Simulation summary

compound; case; theory; remark; result
InGaZnO₄ (amorphous, low density, 5.24 g/cm³); "Ga atom (with a share of the trapped electrons; neighbours O at 1.86, 1.88 and 1.89 Å; nearest metal Zn at 2.59 Å; 1.56 Å from the defect) at an O vacancy with one H 2.4 Å away (charge -1; as H on metal; the missing O was bonded to 1 Ga and 2 Zn; the metals nearest to the vacant site are Zn at 1.5 Å, Ga at 1.6 Å, Zn at 1.6 Å, Zn at 3.5 Å and Ga at 3.6 Å)"; HSE06 on r²SCAN geometries; "such values missed their lab check; a learned potential made the glass; metals trap two of the electrons, and in HSE06 such forms are almost never as stable as charge +1"; "quadrupole coupling C_Q of ⁷¹Ga -9.6 MHz; field-gradient asymmetry η 0.81"
amorphous indium-gallium oxide (1:5 In:Ga); "Ga atom (neighbours O at 1.76, 1.83 and 1.92 Å; H at 1.67 Å; nearest metal Ga at 3.07 Å; 1.67 Å from the defect) at an O vacancy holding one H (charge +1; as H on metal; the missing O was bonded to 1 In and 2 Ga; nearest metals Ga at 1.6 Å, Ga at 2.0 Å, In at 2.5 Å, Ga at 3.3 Å and Ga at 3.6 Å)"; LAK on r²SCAN geometries; "such values missed their lab check; a learned potential made the glass"; "quadrupole coupling C_Q of ⁷¹Ga -20.5 MHz; field-gradient asymmetry η 0.49"
amorphous gallium-zinc oxide (1:1 Ga:Zn); "Ga atom (bonded to 4 O; 3.82 Å from the defect) at an O vacancy holding one H (charge -1; as H on metal; the missing O was bonded to 1 Ga and 2 Zn; nearest metals Zn at 1.5 Å, Zn at 2.1 Å, Ga at 2.7 Å, Ga at 2.9 Å and Ga at 3.4 Å)"; LAK on r²SCAN geometries; "such values missed their lab check; a learned potential made the glass; metals trap two of the electrons"; quadrupole coupling C_Q of ⁷¹Ga 14.4 MHz
amorphous In-Ga-Zn oxide (In:Ga:Zn = 1:4:1); "Ga atom (with a share of the trapped electrons; neighbours O at 1.88, 1.90, 2.05 and 2.14 Å; nearest metal Ga at 2.44 Å; 3.93 Å from the defect) at an O vacancy holding one H (charge -1; as H on metal; the missing O was bonded to 1 In, 2 Ga and 1 Zn; nearest metals Ga at 1.7 Å, Zn at 2.1 Å, In at 2.3 Å, Ga at 2.6 Å and Ga at 3.4 Å)"; LAK on r²SCAN geometries; "such values missed their lab check; a learned potential made the glass; metals trap two of the electrons, and in HSE06 such forms are almost never as stable as charge +1; includes a lasting rearrangement of the glass"; "quadrupole coupling C_Q of ⁷¹Ga -27.7 MHz; field-gradient asymmetry η 0.45"
amorphous 1:3:2 indium-gallium-zinc oxide; "Ga atom (bonded to 4 O; 3.42 Å from the defect) at an O vacancy holding two H (charge +2; as one H on metal and a hydroxyl; the missing O was bonded to 2 Ga and 2 Zn; nearest metals Zn at 1.5 Å, Ga at 1.9 Å, Zn at 2.2 Å, Ga at 2.3 Å and Ga at 3.3 Å)"; HSE06 on r²SCAN geometries; "such values missed their lab check; a learned potential made the glass"; quadrupole coupling C_Q of ⁷¹Ga 15.0 MHz
amorphous In-Ga oxide (In:Ga = 1:2); "Ga atom (bonded to 5 O; 2.83 Å from the defect) at an O vacancy (charge 0; the missing O was bonded to 1 In and 2 Ga; nearest metals Ga at 1.2 Å, In at 2.2 Å, Ga at 2.6 Å, Ga at 2.8 Å and Ga at 3.5 Å)"; HSE06 on r²SCAN geometries; "such values missed their lab check; a learned potential made the glass; the sign means little, as η is near 1"; quadrupole coupling C_Q of ⁷¹Ga -12.7 MHz
amorphous 2:3:1 indium-gallium-zinc oxide; "Ga atom (bonded to 4 O; 2.84 Å from the defect) at an O vacancy (charge 0; the missing O was bonded to 2 In and 1 Ga; nearest metals Ga at 1.5 Å, In at 1.7 Å, In at 2.5 Å, Ga at 2.8 Å and Zn at 3.1 Å)"; LAK on r²SCAN geometries; "such values missed their lab check; a learned potential made the glass"; quadrupole coupling C_Q of ⁷¹Ga -4.9 MHz
amorphous Ga-Zn oxide (Ga:Zn = 5:1); "Ga atom (bonded to 4 O; 2.42 Å from the defect) at interstitial H (charge -1; as a hydroxyl; nearest metals Ga at 2.3 Å, Ga at 2.4 Å, Ga at 2.6 Å, Zn at 2.7 Å and Ga at 3.1 Å)"; LAK on r²SCAN geometries; "such values missed their lab check; a learned potential made the glass; metals trap two of the electrons"; quadrupole coupling C_Q of ⁷¹Ga 9.1 MHz
amorphous indium-gallium oxide (1:1 In:Ga); "Ga atom (bonded to 4 O; 2.35 Å from the defect) at an O vacancy (charge +2; the missing O was bonded to 1 In and 2 Ga; nearest metals Ga at 2.1 Å, In at 2.3 Å, Ga at 2.4 Å, Ga at 3.0 Å and In at 3.5 Å)"; LAK on r²SCAN geometries; "such values missed their lab check; a learned potential made the glass"; quadrupole coupling C_Q of ⁷¹Ga 12.7 MHz
amorphous In-Ga oxide (In:Ga = 2:1); "Ga atom (bonded to 4 O; 3.93 Å from the defect) at interstitial H (charge +1; as a hydroxyl; nearest metals In at 2.3 Å, In at 2.5 Å, In at 2.8 Å, In at 2.8 Å and In at 2.8 Å)"; LAK on r²SCAN geometries; "such values missed their lab check; a learned potential made the glass"; quadrupole coupling C_Q of ⁷¹Ga 14.1 MHz
amorphous Ga-Zn oxide (Ga:Zn = 2:1); "Ga atom (bonded to 5 O; 2.77 Å from the defect) at interstitial H (charge -1; as a hydroxyl; nearest metals Ga at 2.5 Å, Zn at 2.5 Å, Zn at 2.5 Å, Zn at 2.6 Å and Ga at 2.7 Å)"; LAK on r²SCAN geometries; "such values missed their lab check; a learned potential made the glass; metals trap two of the electrons; includes a lasting rearrangement of the glass"; quadrupole coupling C_Q of ⁷¹Ga -8.5 MHz
amorphous 3:1:1 indium-gallium-zinc oxide; "Ga atom (bonded to 5 O; 3.72 Å from the defect) at interstitial H (charge -1; as a hydroxyl; nearest metals Ga at 2.5 Å, In at 2.6 Å, In at 2.7 Å, Zn at 2.8 Å and In at 2.8 Å)"; LAK on r²SCAN geometries; "such values missed their lab check; a learned potential made the glass; it may ionize in a larger cell; metals trap two of the electrons, and in HSE06 such forms are almost never as stable as charge +1"; quadrupole coupling C_Q of ⁷¹Ga -22.8 MHz